DFT results

Compound, Symmetry, Case, Functional, Remark, Result
"Gd/Ta co-substituted Pca2₁ ZrO₂ (Gd on 6.25% of cation sites, Ta on 6.25% of cation sites)", -, "zero stress, single Zr₂₈Gd₂Ta₂O₆₄ SQS, homogeneous polarization switching via Pbcm, O ions crossing the cation planes", r2SCAN meta-GGA, the same calculation in r2SCAN+rVV10 missed its lab check; real films switch at far lower fields, "intrinsic switching field from the maximum slope of the energy path, forward 14.5 MV/cm; intrinsic coercive field from the maximum slope of the switching path, backward 14.6 MV/cm"
"amorphous mixed oxide of indium, gallium and zinc in the atomic proportions 1:1:2", -, "O atom (bonded to 3 In and 1 Zn at 2.07 to 2.24 Å), quenched structure 5, no defects", LAK on r2SCAN geometries, such values missed their lab check; a learned potential made the glass, ¹⁷O quadrupole coupling constant (C_Q) -2.47 MHz
reactant complex of the gas-phase oxidative addition Rh(C2H4)Cp + NH3 → RhH(C2H4)(NH2)Cp, -, spin multiplicity 1, ωB97X-D3(BJ), -, interatomic distance R(N-H) for the bond cleaved during the reaction 1.02 angstrom; MBO of the N–H bond that breaks in the reaction 0.97; r(Rh–N) for the bond made in the reaction 2.14 angstrom; Rh-N Mayer bond order (bond formed by the reaction) 0.39; r(Rh–H) for the bond made in the reaction 2.67 angstrom; Rh-H Mayer bond order (bond formed by the reaction) 0.00
orthorhombic TiSi, Pnma, "random distribution of Si on the Ti sublattice, Ti-site fraction 24%, overall site fraction 12.0/100", DFT (PBEsol), the lattice partly rebuilt itself on relaxing, "RMS atomic displacement from lattice sites 0.49 angstrom; largest principal strain against the perfect crystal at equal volume (in any cell, uncertain by up to 2 points) 2.2 %"
"HF₂⁻ attack on Zn(OH)(H₂O)₂–OIn(OH)₂(H₂O) with Zn–O bond rupture in water (molecular model of indium, gallium, zinc or tin oxides such as IGZO or ITO)", -, "1 M etchant, 3 more waters treated explicitly, bond from the metal to the incoming group forms first", ωB97M-V/SMD//B3LYP-D4, "this method missed its lab check; the change with temperature is unreliable; the metal has fewer neighbors than in many solids, so may react far more easily than its film; the metal may hold too few waters; ωB97M-V's barriers on metals are below measured ones; forms with a further bridge, which can be much lower, were left out", maximum Gibbs energy rise from the reactants or any minimum to a later transition state at 80 °C 36.0 kJ mol⁻¹; decadic logarithm of the Eyring–Polanyi rate per bond in s⁻¹ at 80 °C with etchant at 1 mol dm⁻³ 7.5
layered hexagonal (held flat) ZnO with Mg on 33.3% of the cation sites, -, "clamped to the wurtzite phase's (0001) plane at +1% biaxial strain, one quasi-random Zn32Mg16O48 cell", DFT (PBEsol), not checked against measurements, "energy difference from the wurtzite film, E − E_film(wurtzite) 148.7 meV per formula unit"
gas-phase dissociative electron attachment e⁻ + Mg(NH2)(OiPr) → Mg(NH2) + OiPr⁻, -, -, B2GP-PLYP-D3(BJ)//ωB97X-D3(BJ), not checked against measurements, thermodynamic threshold energy at 0 K 2.41 eV
orthorhombic NiSi, Pnma, "W solute, chemical-potential range limited by precipitation of the pure elements or by vacancies forming spontaneously, without other compounds as competing phases", r2SCAN meta-GGA, not checked against measurements, "equilibrium interstitial diffusion activation energy Q in the Ni-rich limit, measured from its lowest-energy site 3.72 eV; equilibrium interstitial diffusion activation energy Q in the Si-rich limit, measured from its lowest-energy site 4.67 eV"
perovskite SrTiO3 with 2 Er for Ti and 1 O vacancy in 4 formula units, -, "lowest arrangement found, stress-free, space group Pm, pseudocubic axes a ≤ b ≤ c, single domain at 0 K and fixed strain", DFT-LDA, the same calculation in r2SCAN+rVV10 missed its lab check; omits the quantum motion that keeps real SrTiO3 non-polar, "a-axis relative permittivity between −1 and +1 MV/cm 23.9; polarization change ΔP along a under 1 MV/cm applied in the dielectrically stiffer sense 2.03 μC/cm2; stored energy density at 1 MV/cm along a (stiffer field polarity) 1.01 J/cm³; dielectric polarisation induced along a by a 1 MV cm⁻¹ field in the higher-permittivity sense 2.04 μC/cm2; energy-storage density W at E = 1 MV/cm (E ∥ a, softer sense) 1.02 J/cm³"
SiO2 on 4H-SiC(11-20), -, "Si dangling bond (backed by three C) with added F (charge 0; 0.2 Å into the 4H-SiC from the interface; nearest its centre are F at 0.8 Å, Si at 0.8 Å and C at 2.2 Å) in a stack", PBEsol on HSE06 geometries, atoms' shifts narrowly missed their lab check; one small model of the interface, "mean defect-induced chemical shift of the silicon 2p binding energy (initial state, 2 atoms at 3.6 Å from the defect centre) 0.04 eV; defect-induced initial-state Si 2p core-level shift for one atom 3.7 Å from the defect center 0.04 eV"
cubic CoSi₂, Fm3̄m, "fluorite lattice, [111] tensile loading under constant 4 GPa hydrostatic confinement, all other strains free to relax, stress and strain as increments from the hydrostatic preload", r2SCAN meta-GGA, the structure may change to another form before the highest stress, [11̄0] lateral strain at a longitudinal tensile strain of 9.4% -2.9 %; [11̄0] lateral strain at a longitudinal tensile strain of 10% -3.1 %; [11̄0] lateral strain at a longitudinal tensile strain of 12.5% -3.7 %; [11̄0] lateral strain at a longitudinal tensile strain of 15% -4.1 %; [11̄0] lateral strain at a longitudinal tensile strain of 17.5% -4.5 %; [11̄0] lateral strain at a longitudinal tensile strain of 20% -4.9 %
c-In₂O₃, -, "substitutional Na impurity at the In site (Na_In), charge -1, spin 1/2, on the In site with 6 O at a mean 2.18 Å, about C1 symmetry, nucleus: In with 6 O at 2.13 to 2.25 Å, 2.22 Å from the atom with the most spin", PBEsol on HSE06 geometries, this charge is never the stable one; the isotropic part lacks core polarization, ¹¹⁵In isotropic hyperfine constant -82.6 MHz; anisotropic ¹¹⁵In hyperfine interaction constant b (A∥ = a + 2b) -2.38 MHz
zinc-blende GaAs, F-43m, "Zn migration by the interstitial mechanism, path: the lowest for long-range travel, charge +2", r2SCAN meta-GGA, this method missed its lab check, "lowest principal component of the activation elastic dipole tensor, transition state minus the orientation average of the ground state (positive if the crystal expands) -1.4 eV; second-largest eigenvalue of the migration dipole tensor P_sad − ⟨Pgs⟩, ground state averaged over its orientations, positive sign for dilation 0.1 eV; ΔP_max, largest principal elastic dipole of the transition state after subtracting the orientation-averaged ground-state dipole (positive for dilatation of the crystal) 0.1 eV"
"methylated amorphous SiO2 (a model of SiOCH), with 2.8 Si-CH3 and 1.4 OH per nm²", -, "reaction imidazole → N2C3H3* + H* (by N-H scission, opening one of the surface's Si-O bonds), 1.45 nm² cell, gas at 10 Pa", transition-state theory on optB88-vdW//r2SCAN+rVV10, r2SCAN+rVV10 missed its lab check on sticking probabilities; a lower path may exist; one patch of a glass that a learned potential made; the slab may have a lower form; with estimated vibrations, base-10 logarithm of the unimolecular rate constant from the adsorbed state in s⁻¹ at 250 °C -11.8
pristine RuAl (110) facet, -, "N atom (bonded to 2 C and Zr; N-C 1.43 Å, N-Zr 2.08 Å) of intact adsorbed Zr(NMe2)4, adsorbed at a surface density of 1.00 × 10¹⁴ per cm²", r2SCAN ΔSCF on r2SCAN+rVV10 geometries, not checked against measurements, "N 1s BE shift (adsorbate-free surface WF added, ref. N bonded to 2 C and Zr in TDMAZ gas) -0.07 eV; initial-state part of the N 1s shift (relative to N bonded to 2 C and Zr in gaseous Zr(NMe2)4, after adding the adsorbate-free surface's work function) 1.94 eV; final-state (screening) part of the N 1s shift (relative to N bonded to 2 C and Zr in gaseous Zr(NMe2)4, after adding the adsorbate-free surface's work function) -2.01 eV"
gaseous SiOCl, -, name: chlorooxosilicon, CCSD(T)//ωB97X-D3(BJ), -, adiabatic ionisation energy 9.25 eV